Simulation summary

| Compound | Space group | Method | Result |
|---|---|---|---|
| In2NSb | Pmc21 | PET-OMat-S (machine-learned potential) | shear modulus (Hill average) 21.30 GPa; Young's modulus (Hill average) 57.10 GPa; Poisson's ratio (Hill average) 0.341; longitudinal speed of sound in a polycrystal 3.775 km/s; transverse speed of sound in a polycrystal 1.856 km/s; elastic Debye temperature 213.5 K |
| Co3Ag2 | P3m1 | EAM (force field) | shear modulus (Hill average) 48.48 GPa; Young's modulus (Hill average) 130.8 GPa; elastic constant C11 215.7 GPa; elastic constant C12 124.7 GPa; elastic constant C13 97.06 GPa; elastic constant C33 233.5 GPa |
| rhombohedral HgCd2O3 | No. 166 | MACE-MPA-0 (machine-learned potential) | shear modulus (Hill average) 17.80 GPa; Young's modulus (Hill average) 50.15 GPa; Poisson's ratio (Hill average) 0.409 |
| Nb4Se3S3 | Pm | PET-OMat-S (machine-learned potential) | shear modulus (Hill average) 36.44 GPa; Young's modulus (Hill average) 93.57 GPa; Poisson's ratio (Hill average) 0.284; longitudinal speed of sound in a polycrystal 4.505 km/s; transverse speed of sound in a polycrystal 2.475 km/s; elastic Debye temperature 304.3 K |
| La3IrPt2 | C2/m | PET-MAD-S 1.6 (machine-learned potential) | shear modulus (Hill average) 37.13 GPa; Young's modulus (Hill average) 97.13 GPa; Poisson's ratio (Hill average) 0.308; longitudinal speed of sound in a polycrystal 3.537 km/s; transverse speed of sound in a polycrystal 1.863 km/s; elastic Debye temperature 209.8 K |
| orthorhombic Ga5SbAs2Se3 | No. 25 | hybrid DFT (HSE06) | shear modulus (Hill average) 27.03 GPa; Young's modulus (Hill average) 67.77 GPa; energy of mixing from Ga5As3Se3 and Ga5Sb3Se3 in the Pmm2 structure 10.42 meV/atom; Poisson's ratio (Hill average) 0.254; longitudinal speed of sound in a polycrystal 4.011 km/s; transverse speed of sound in a polycrystal 2.305 km/s |
| tetragonal Mn2YB2 | No. 139 | PET-OMat-S (machine-learned potential) | shear modulus (Hill average) 86.33 GPa; Young's modulus (Hill average) 192.7 GPa; elastic constant C11 181.7 GPa; elastic constant C12 59.45 GPa; elastic constant C13 42.38 GPa; elastic constant C33 120.3 GPa |
| orthorhombic PtNi3Pd2Si4 | No. 38 | PET-OMat-S (machine-learned potential) | shear modulus (Hill average) 51.37 GPa; Young's modulus (Hill average) 141.0 GPa; highest zone-centre vibration of the computed cell 412.1 cm⁻¹; energy of mixing from PdNi2Si2 and PdPt2Si2 in the P4/mbm structure 20.24 meV/atom; Poisson's ratio (Hill average) 0.372; longitudinal speed of sound in a polycrystal 5.303 km/s |
| rhombohedral Bi8Te3 | No. 166 | GFN1-xTB (tight binding) | shear modulus (Hill average) 29.43 GPa; Young's modulus (Hill average) 77.37 GPa; elastic constant C11 107.1 GPa; elastic constant C12 43.64 GPa; elastic constant C13 60.38 GPa; elastic constant C33 83.59 GPa |
| trigonal Cu4Ag5 | No. 157 | PET-OMat-S (machine-learned potential) | shear modulus (Hill average) 24.12 GPa; Young's modulus (Hill average) 67.20 GPa; elastic constant C11 146.7 GPa; elastic constant C12 86.76 GPa; elastic constant C13 78.77 GPa; elastic constant C33 158.4 GPa |
| rhombohedral NiCoTaSi3 | No. 160 | MACE-MPA-0 (machine-learned potential) | shear modulus (Hill average) 55.44 GPa; Young's modulus (Hill average) 150.6 GPa; elastic constant C11 240.8 GPa; elastic constant C12 125.3 GPa; elastic constant C13 148.0 GPa; elastic constant C33 277.1 GPa |
| orthorhombic Al3N2P | No. 36 | DFT (PBEsol) | shear modulus (Hill average) 79.15 GPa; Young's modulus (Hill average) 202.3 GPa; Poisson's ratio (Hill average) 0.278; Vickers hardness (empirical estimate) 11.95 GPa; longitudinal speed of sound in a polycrystal 9.290 km/s; transverse speed of sound in a polycrystal 5.155 km/s |